{"compound": "Ti4Ru5Si(101) slab", "space_group": "P4/mmm", "system": "11.9 Å film", "method": "r²SCAN", "E_surf [J/m^2]": 3.1}
{"compound": "Y3PdAl5(10-10) slab", "space_group": "P-62m", "system": "6.0 Å film", "method": "MACE-MPA-0 (machine-learned potential)", "E_surf [J/m^2]": 1.3}